tetragonal ZrAu$_2$Al$_2$ (P4/nmm) was studied in r²SCAN, where its V/N equals 18 Å³/atom. orthorhombic NiIn$_2$Sb$_3$ (Cmc2$_1$) was studied in r²SCAN+rVV10, where its V/N equals 29 Å³/atom. Within r²SCAN, trigonal Ga$_2$V$_3$S$_6$ (P$\bar{3}$m1) is found to have a V/N of 19 Å³/atom. Within r²SCAN, ReSi3 (Fddd) (no spin) is found to have a V/N of 14 Å³/atom. Sr5As2S2 (P21/c) was studied in r²SCAN+rVV10, where its V/N equals 29 Å³/atom. Within r²SCAN+U+rVV10, trigonal CoSnNbO$_6$ (P$\bar{3}$1c) is found to have a V/N of 10 Å³/atom. Within r²SCAN, monoclinic Ta$_3$N$_2$ (Cm) is found to have a V/N of 12 Å³/atom. tetragonal NaBaTaVO$_6$ (P4/nmm) was studied in r²SCAN, where its V/N equals 12 Å³/atom. tetragonal CuScSiS$_4$ (I$\bar{4}$) was studied in r²SCAN, where its V/N equals 22 Å³/atom. Within r²SCAN, triclinic Ca$_2$PtGeP$_4$ (P1) is found to have a V/N of 21 Å³/atom. Within r²SCAN+U+rVV10, rhombohedral TiSnO$_2$ (R$\bar{3}$m) is found to have a V/N of 15 Å³/atom. Within r²SCAN+U+rVV10, cubic Mn$_3$Fe$_4$F$_{18}$ (I$\bar{4}$3m) is found to have a V/N of 11 Å³/atom. Within r²SCAN+rVV10, triclinic Au$_2$O$_3$Se$_3$S (P1) is found to have a V/N of 21 Å³/atom. hexagonal thorium ditelluride (ThTe$_2$) (P$\bar{6}$2m) was studied in r²SCAN+rVV10, where its V/N equals 31 Å³/atom. Within r²SCAN, triclinic SrSc$_2$IrO$_6$ (P1) is found to have a V/N of 12 Å³/atom. orthorhombic YZrIrO$_6$ (Pna2$_1$) was studied in r²SCAN, where its V/N equals 12 Å³/atom.